Q: What does r2SCAN+D3(BJ)-ATM give for the (10-10) surface of ZrCuAl (P-62m) (22.7 Å film)?
A: The work function is 3.56 eV.

Task: estimate the r2SCAN meta-GGA result for the (010) facet of Ag₂AsS₃ (Imm2) (11.4 Å slab).
Answer: work function 5.66 eV

Q: What does HSE06 hybrid DFT give for the (112̄0) facet of Sc₄Ru₂PdGa (R3̄m) (6.8 Å slab)?
A: The work function is 3.88 eV.

Q: What does r2SCAN meta-GGA give for a (001)-cut slab of ZrNb₂Mo₂ (≈9-Å-thick layer with the outermost Mo substituted by W, indices in the ordered crystal's lattice basis)?
A: The work function is 4.59 eV.

Q: What does WC give for the (010) facet of Ba₂CaTaO₆ (C2/m) (11.9 Å slab)?
A: The work function is 5.35 eV.

Q: What does r2SCAN meta-GGA give for the (11-20) surface of KZrTe2 (R3m) (8.1 Å film)?
A: The work function is 3.35 eV.

When Cu3Ge (ε1 (orthorhombic), Pmmn) is measured, the work function is 4.47 eV (film, epitaxial on c-plane sapphire, twinned, average over surface, KPFM).
Q: What does r2SCAN+SOC give for the (001) facet of orthorhombic Cu₃Ge (4.5 Å slab)?
A: The work function is 4.71 eV.

Task: estimate the DFT-LDA result for the (101) facet of Y₃Ag₂In (P4/mmm) (6.8 Å slab).
Answer: work function 3.72 eV